DFT results

## CaCuGa6 (P4/mmm)
r2SCAN+rVV10 results
net moment: 0.00 μB per atom

## Fe3NiSi4 (R3)
DFT (PBEsol) results
net moment: 0.25 μB per atom

## HfSnO4 (P2/c)
DFT (r2SCAN) results
net moment: 0.00 μB per atom

## CuBe2P2N5 (Cmc2_1)
r2SCAN+rVV10 results
net moment: 0.00 μB per atom

## Y5Se6S2 (P4_332)
DFT (r2SCAN) results
net moment: 0.00 μB per atom

## CdZn3(NH2)2F6 (Pmn2_1)
hybrid DFT (HSE06) results
net moment: 0.00 μB per atom

## spinel HgAl2S4
DFT (r2SCAN) results
net moment: 0.00 μB per atom

## MoN (molybdenum mononitride) (Cmce)
DFT (r2SCAN) results
net moment: 0.00 μB per atom

## AuBiSb (P2_13)
DFT (r2SCAN) results
net moment: 0.00 μB per atom

## chalcopyrite silver aluminum telluride
HSE06+D3 results
net moment: 0.00 μB per atom

## MnAg3In2 (P-3m1)
DFT (r2SCAN) results
net moment: 0.00 μB per atom

## WAsS (R-3m)
vdW-DF-cx results
net moment: 0.00 μB per atom

## Ta7Te4Se9 (R3)
DFT (r2SCAN) results
net moment: 0.00 μB per atom

## cubic CaSiO3 perovskite (Pm-3m)
DFT (r2SCAN) results
net moment: 0.00 μB per atom

## Ni4Al3Si (R-3m)
DFT (r2SCAN) results
net moment: 0.00 μB per atom

## Ti8TaW11N20 (Pm)
DFT (r2SCAN) results
net moment: 0.00 μB per atom

## Zr5Ga2C3 (R-3m)
DFT (r2SCAN) results
net moment: 0.00 μB per atom

## Cu12AsSe5 (P1)
DFT (PBEsol) results
net moment: 0.00 μB per atom

## Ca7Ta8O27 (R3m)
DFT (r2SCAN) results
net moment: 0.00 μB per atom

## Mo3NTe3 (R-3)
DFT (r2SCAN) results
remark: the magnetic order is undecided
net moment: 0.14 μB per atom

## Na4BC11(BH4)2 (C2)
r2SCAN+rVV10 results
net moment: 0.00 μB per atom

## Li3EuNb20O31N (P1)
DFT (r2SCAN) results
remark: the magnetic order is undecided
net moment: 0.09 μB per atom

## W(NH3)O3 (Pc)
r2SCAN+rVV10 results
net moment: 0.00 μB per atom

## CoPdPt2 (R-3m)
DFT (r2SCAN) results
net moment: 0.76 μB per atom

## Zn7Sb16TeF64 (C2/m)
rev-vdW-DF2 results
net moment: 0.00 μB per atom

## millerite (nickel(II) sulfide)
DFT (r2SCAN) results
net moment: 0.00 μB per atom

## Hf2WSi2 (P4/mbm)
DFT (r2SCAN) results
net moment: 0.00 μB per atom

## Ba16W7PoO40 (Cm)
hybrid DFT (HSE06) results
net moment: 0.00 μB per atom

## KNaTaNbO6 (P4_2mc)
DFT (r2SCAN) results
net moment: 0.00 μB per atom

## GaCr14Te28 (P-3)
r2SCAN+rVV10 results
remark: the magnetic order is undecided
net moment: 0.00 μB per atom

## RbKHf6Ti9C12O6 (P312)
DFT (r2SCAN) results
net moment: 0.00 μB per atom

## K3Y3AgMgGaSe3S6 (P1)
DFT (r2SCAN) results
net moment: 0.00 μB per atom